First-principles data

Task: estimate the RPBE at r2SCAN's lattice result for a defect pair of substitutional arsenic on the silicon site and substitutional oxygen on the carbon site (AsSi–OC) in 4H-SiC in P6₃mc (4H, q = +1, Cs symmetry).
Answer: average O–Si bond length over 3 bonds to the defect O 1.822 angstrom